First-principles data

ωB97M-V//ωB97X-D3(BJ) run on the gas-phase dissociation MoCl(NCMe)⁻ (rearranged) → Mo(NCMe) + Cl⁻, NCMe: acetonitrile (remark: not checked against measurements; the ion may have a lower form) finished: dissociation energy at 0 K = 2.50 eV
(RPA+rSE)@PBEsol//r2SCAN+rVV10 run on initially bare α-Al2O3(1-102), after replacing 4.1 O per nm² by S, reaction O(surface) + H2S(g) → S(surface) + H2O(g), surface unit cell of 1.22 nm² (remark: not checked against measurements) finished: mean ΔE_rxn from zero up to this coverage = 0.81 eV
optB88-vdW//rev-vdW-DF2 run on reaction Ir(CH2CHCHCH2)(Cp)* → Ir(cyclo[CCHCHCHCH])(CH2CHCHCH2)* + H* on Ir(211) precovered with 7.7 O per nm², 1.82 nm² surface supercell (remark: the same calculation in rev-vdW-DF2 missed its lab check on clean surfaces' barriers) finished: barrier height from the adsorbed reactant to the transition state = 1.34 eV, apparent activation energy relative to the gas-phase reactant = -1.03 eV, difference in gas-referenced transition-state energy between the covered and clean surfaces (covered − clean) = 2.92 eV
DD-PBE0 on HSE06 geometries run on baddeleyite-type hafnium(IV) oxide, (Zr_Hf–Zr_Hf) defect complex, -1 charge state, S = 1/2, symmetry close to C1 finished: total spin population on the Hf atoms = 0.13 electrons, total spin population on the O atoms = 0.32 electrons, total spin population on the Zr atoms = 0.55 electrons
HSE06 (partly with r2SCAN force constants) + T-matrix and Boltzmann transport run on monoclinic zirconium(IV) oxide (P2_1/c, No. 14), Fe_Zr, q = -1, 5 unpaired e⁻, directional avg., excl. free-carrier scattering (remark: the same calculation in r2SCAN missed its lab check on dopants that give free carriers; the defect's scattering is probably a little low; leaves out scattering by the defect's spin or reorientation; the host's anharmonic force constants fit less well than usual) finished: defect concentration giving ΔκL/κL,0 = −10% at 300 K = 6.6e+19 per cm³
r2SCAN run on amorphous Ga-Zn mixed oxide with a molar Ga-to-Zn ratio of 1:1, Zn atom (bonded to 4 O; 2.85 Å from the defect) at an O vacancy holding one H (charge +1; as H on metal; the missing O was bonded to 2 Ga and 1 Zn; nearest metals Ga at 1.8 Å, Ga at 1.9 Å, Zn at 2.6 Å, Zn at 2.9 Å and Ga at 3.3 Å) (remark: not checked against measurements; a learned potential made the glass; without the cell's charged background, about 0.2 eV higher per unit of positive charge; with the core hole its sign may differ) finished: initial-state zinc 1s core-electron binding energy minus its mean value in the film without defects = -0.07 eV, initial-state ΔBE(Zn 1s) vs. the same atom without the defect = -0.34 eV
DD-PBE0 on HSE06 geometries run on β-gallium sesquioxide, Ca_Ga, charge 0, spin 1/2, on the Ga site with 6 O at a mean 2.00 Å, about C1 symmetry, nucleus: O with 3 Ga at 1.86 to 1.95 Å, 2.77 Å from the atom with the most spin finished: isotropic ¹⁷O hyperfine constant A_iso = -7.66 MHz, axial component of the ¹⁷O hyperfine tensor, (A∥ − A_iso)/2 = -6.70 MHz, ¹⁷O quadrupole coupling constant = 6.72 MHz, N↑ − N↓ in the atom's Voronoi cell = 0.035 electrons
HSE06 ΔSCF on r2SCAN geometries run on HfSiO4 (I41/amd), B on Si's site next to P on Si's site, charge 0, atom: P with 4 O at 1.54 Å, part of the defect (remark: such values missed their lab check, which had only other elements) finished: P 2p XPS chemical shift vs. P on the Si site (q = +1) = -0.27 eV
harmonic transition-state theory on rev-vdW-DF2 run on dissociation of adsorbed Al(CH3CH(CH2)CH3)Br into adsorbed Al(CH3CH(CH2)CH3) and an adsorbed Br atom on Al-terminated D023-ZrAl3(110) (remark: this method missed its lab check on barriers) finished: decadic logarithm of the forward rate coefficient in s⁻¹ at 200 °C = 10.9, decadic logarithm of the forward rate coefficient in s⁻¹ at 300 °C = 11.1, decadic logarithm of the forward rate coefficient in s⁻¹ at 400 °C = 11.3, log₁₀(k_−1/s⁻¹), reverse step, per site with θ = 1 for each reacting adsorbate, T = 300 °C = 11.0
optB88-vdW//rev-vdW-DF2 run on the reaction SiN(CH3)2* → N(CH3)2* + Si* on Ru/Si-terminated CsCl-type RuSi(110) precovered with 6.2 C per nm², 0.97 nm² cell (remark: the same calculation in rev-vdW-DF2 missed its lab check on clean surfaces' barriers; the saddle has no imaginary mode on a rigid slab; the surface itself rearranges; the layer rearranges into a higher form than its reference, and a lower one may exist; may include a further rebuilding of the surface; the barrier may be too low, as DFT didn't follow the whole path; the saddle is mainly another motion than the bond's breaking) finished: difference in gas-referenced transition-state energy between the covered and clean surfaces (covered − clean) = 0.47 eV
r2SCAN run on a-InGaZnO (In:Ga:Zn = 1:2:1), Ga atom (bonded to 4 O; 3.53 Å from the defect) at interstitial H (charge +1; as a hydroxyl; nearest metals Ga at 2.4 Å, Zn at 2.6 Å, Ga at 2.7 Å, Ga at 3.3 Å and In at 3.4 Å) (remark: such values missed their lab check; a learned potential made the glass) finished: NQCC C_Q for Ga-71 = 12.6 MHz, asymmetry parameter η of the electric field gradient tensor = 0.82
PBEsol on r2SCAN+rVV10 geometries run on 8-formula-unit perovskite SrHfO3 cell containing 1 In and 1 Ta in place of Hf atoms, lowest-energy config. found, stress = 0, SG P-1, pseudocubic a ≤ b ≤ c (remark: not checked against measurements) finished: average Born effective charge of O along the a axis = -2.70 e, site-averaged b-axis Born effective charge of oxygen = -2.72 e, average Born effective charge of O along the c axis = -2.70 e
r2SCAN+rVV10 run on α-cristobalite SiO2(101) with 4.9 single silanols per nm², band of the rock of CH3 bonded to Mo (the higher in wavenumber of 2 such; one mode per cell) at the reacting site after the step O-MoCl4* + AlMe3 → O-MoMeCl3* + AlMe2Cl (earlier: MoCl5 binds at O-H and loses Cl as HCl), 1.6 nm² cell (remark: such values missed their lab check in r2SCAN+rVV10; the product may have lower forms) finished: harm. freq. = 771 cm⁻¹, harmonic wavenumber after deuteration (H → D) = 574 cm⁻¹
optB88-vdW//rev-vdW-DF2 run on *HCOOH → *CHOH + *O on C6H6*-precovered Mo(110), 1.7 C6H6* nm⁻², 1.75 nm² surface supercell (remark: the same calculation in rev-vdW-DF2 missed its lab check on clean surfaces' barriers; the barrier may be too high, as the path starts above the reactants' lowest state; the clean surface's cell may differ in width) finished: difference in gas-referenced transition-state energy between the covered and clean surfaces (covered − clean) = 0.11 eV
PBEsol ΔSCF on r2SCAN+rVV10 geometries run on clean Al(111), F atom (bonded to C; F-C 1.38 Å; one of 4 alike) of intact adsorbed hexafluorobutadiene, adsorbate coverage of 0.91 per nm² (remark: not checked against measurements; at best metastable, as a reacted form is lower) finished: ΔEB(F 1s) + Φ(adsorbate-free surface), relative to gaseous C4F6 F bonded to C at 1.31 Å = -4.74 eV
optB88-vdW//rev-vdW-DF2 run on dissociation of adsorbed RuHCl(CO)3 into adsorbed RuCl(CO)3 and H on the Al/Ru-terminated RuAl(110) surface (remark: this method puts whole depositions too far uphill) finished: surface reaction energy ΔE, each adsorbate in its own cell = -0.53 eV
LAK on r2SCAN geometries run on amorphous In-Zn mixed oxide with a molar In-to-Zn ratio of 2:1, In atom (bonded to 6 O; 2.88 Å from the defect) at interstitial H (charge +1; as a hydroxyl; nearest metals Zn at 2.4 Å, In at 2.6 Å, Zn at 2.8 Å, In at 2.9 Å and In at 2.9 Å) (remark: such values missed their lab check, which had only other elements; a learned potential made the glass) finished: QCC C_Q for In-115 = 313 MHz
PBEsol run on layered hexagonal (held flat) GaN with Zn on 8.33% of the cation sites and Ti on 8.33% of the cation sites, clamped to the wurtzite phase's (0001) plane at -2% biaxial strain, one quasi-random Ga40Zn4Ti4N48 cell (remark: not checked against measurements) finished: unit-cell dimension a = 3.135 Å, unit-cell edge c = 5.178 Å
PBEsol on r2SCAN geometries run on Sn substituting for Ti in amorphous Ti38B25N37, mean across local environments, one per site (remark: not checked against measurements; a learned potential made the glass) finished: substitutional defect formation energy (bulk Sn and bulk Ti reservoirs) = 4.62 eV
LDA run on HfO2 (polar orthorhombic Pca2₁) doped with La on 6.25% of the cation sublattice and charge-balanced by vacancies on 1.56% of O sites, ε = -2% (biaxial), (111) film, Hf30La2O63 SQS supercell, uniform P reversal, oxygen moving across the cation planes via a Pbcm structure (remark: not checked against measurements) finished: polarisation switching barrier = 138.8 meV per formula unit, energy of the switched state referenced to the as-built state, dopants staying on the same sites = 10.8 meV per formula unit, spontaneous polarization Ps (half the switched charge along c) = 64.5 μC/cm2
DD-PBE0 on HSE06 geometries run on AlN (aluminium nitride), (B_Al–Ca_Al) defect complex, charge +1, spin 1, about C1 symmetry, nucleus: Al with 4 N at 1.84 to 1.92 Å, 1.88 Å from the atom with the most spin finished: ²⁷Al CQ = -8.73 MHz, N↑ − N↓ in the atom's Voronoi cell = 0.001 electrons
r2SCAN run on an extra Pt atom in amorphous Ti35Al15N50, relaxed from the largest voids, mean over sites (remark: this method missed its lab check; a learned potential made the glass; other atoms move most in some hops; the glass settled further at some sites; single hops understate the barrier to diffusion) finished: min Em (single hop) = 1.48 eV, solution energy at the easiest hop's saddle against bulk Pt = 1.54 eV
r2SCAN run on a-InGaZnO (In:Ga:Zn = 5:1:6), Zn atom (neighbours O at 1.93, 1.97 and 2.04 Å; H at 1.71 Å; nearest metal Zn at 2.93 Å; 1.71 Å from the defect) at an O vacancy holding one H (charge -1; as H on metal; the missing O was bonded to 4 Zn; nearest metals Zn at 1.8 Å, Zn at 1.9 Å, Zn at 2.1 Å, Zn at 2.1 Å and Ga at 3.5 Å) (remark: not checked against measurements; a learned potential made the glass; it may ionize in a larger cell; metals trap two of the electrons, and in HSE06 such forms are almost never as stable as charge +1; without the cell's charged background, about 0.2 eV higher per unit of positive charge; with the core hole its sign may differ) finished: initial-state zinc 1s core-electron binding energy minus its mean value in the film without defects = 0.55 eV, initial-state ΔBE(Zn 1s) vs. the same atom without the defect = 0.72 eV
r2SCAN run on Hf substituting for Si near the interface between HfO2 and Si(001), 0.4 Å into amorphous HfO2 from interface 2, the lower Si(001) face against HfO2, site bonded to 2 O + 2 Si (remark: one site in one model; one charge is only metastable; the glass itself may hold the carrier; includes a wider rearrangement of the stack; the same calculation in HSE06 missed its lab check) finished: (0/-1) charge transition level above the Si VBM = 1.42 eV
optB88-vdW//rev-vdW-DF2 run on cleavage of chlorine from surface-bound Al(CH3)Cl2, with Al(CH3)Cl and Cl both staying adsorbed, on Ni2Al3(10-11) terminated by aluminum (remark: this method puts whole depositions too far uphill) finished: surface reaction energy ΔE, each adsorbate in its own cell = 0.22 eV
PBEsol run on Pd ad-cluster of 6 atoms on Rh(111), unreacted with the surface (remark: the same calculation in r2SCAN+rVV10 missed its lab check; a larger cell may hold a lower, longer shape) finished: energy change on going from the flat-lying to the heaped or upright form = 1.16 eV
PBEsol on HSE06 geometries run on GaN (gallium mononitride), (Mn_Ga–Li_i) defect complex, charge +1, spin 2, about C1 symmetry, nucleus: Ga with 4 N at 1.93 to 1.96 Å, 3.01 Å from the atom with the most spin (remark: the isotropic part lacks core polarization) finished: gallium-69 contact hyperfine constant = 17.6 MHz, axial hyperfine coupling constant b of ⁶⁹Ga (with A∥ = a + 2b) = 1.25 MHz
binary-encounter-Bethe (BEB) theory on G0W0 levels//ωB97X-D3(BJ) run on gaseous SbO2Br, name: bromodioxoantimony (remark: not checked against measurements) finished: incident electron energy at maximum ionization cross section = 76 eV
PW6B95-D3(BJ)//ωB97X-D3(BJ) run on ligand-exchange pathway from WHCl4 + BH3 to WH2Cl3 + BH2Cl in the gas phase (remark: not checked against measurements; a structure keeps a stray imaginary mode; strong spin-orbit coupling is left out) finished: H(products) − H(reactants) at 298 K = -19.5 kJ/mol
PBEsol at r2SCAN's lattice run on HfZrO4 (hafnium zirconate) (Pc, No. 7), (C_O–Sr_Hf) defect complex, polar ortho. phase, Hf and Zr (001) planes stacked alternately, O site of coordination number 4, net charge -2, C1 defect symmetry finished: C–O bond length at the defect = 1.537 Å
RPBE+D4 run on Al diffusion along the coincidence interface of Cu(111) with two sheets of graphene, supercell with 12:13 surface unit cells, rotation angle 16.1°, in-plane strains in graphene of -1.5% and -1.5% (remark: the same calculation in r2SCAN missed its lab check; an idealized interface; its electronic state is unsure; its dispersion energy is unsure) finished: ΔE of the Al interstitial or interstitialcy vs. the most stable Al configuration there = 1.23 eV
LAK on r2SCAN geometries run on a-InGaZnO (In:Ga:Zn = 1:1:4), Ga atom (bonded to 4 O; 3.94 Å from the defect) at interstitial H (charge -1; as a hydroxyl; nearest metals Zn at 2.5 Å, In at 2.6 Å, Zn at 2.9 Å, In at 2.9 Å and Zn at 3.4 Å) (remark: such values missed their lab check; a learned potential made the glass; metals trap two of the electrons, and in HSE06 such forms are almost never as stable as charge +1; includes a lasting rearrangement of the glass) finished: NQCC C_Q for Ga-71 = -12.8 MHz